Compound  Symmetry  Case  Method  Theoretical electronic band gap [eV]  experiment
hexagonal PtRu  P-6m2  at 6 GPa  DFT-PBEsol  0.00  -
Ti4AlC2Sn  P-6m2  +4.5% shear strain between [11-20] and [0001]  DFT-PBE  0.00  -
orthorhombic ordered W0.25Mo0.75Te2  Imm2  at 1.5 GPa  HSEsol  1.07  -
orthorhombic Al3La2O9Sc  Cmmm  at 2 GPa  DFT-PBEsol  2.21  -
AgI  Pm-3m  -  DFT-PBE  0.00  AgI (wurtzite, P63mc): band gap = 2.8 eV (300 K)
orthorhombic AlIn2Sb3  C222  -  PBE0  1.47  -
orthorhombic I6K4Pb  Pbam  +3% uniaxial strain along [001], other dimensions held  HSE06@PBE  3.72  -
2H-SnS2  P-3m1  +2.4% biaxial strain in the (0001) plane, other dimensions held  GW (G0W0 from PBE)  1.89  unstrained SnS2 (2H, P-3m1): band gap = 2.2 eV (indirect)
monoclinic CoIr2NiSi4  Pm  at 12 GPa  WC  0.00  -
B2 RuZr  Pm-3m  -1.2% biaxial strain in the (001) plane  DFT-PBE  0.00  -
monoclinic Mo2NiPt4Si5  Pm  +1% uniaxial strain along [001]  DFT-r2SCAN  0.00  -
ScInN2  P4/mmm  -  DFT (LDA)  0.61  -
trigonal Hg3SeTe2  P-3m1  -  DFT (LDA)  0.00  -
monoclinic AuLiTe4  P2/c  -  DFT-r2SCAN  0.23  -
trigonal CuNiSb2  P-3m1  -  DFT-r2SCAN  0.00  -
rhombohedral C2CdS6Zn  R-3  -  HSE06@PBE  1.42  -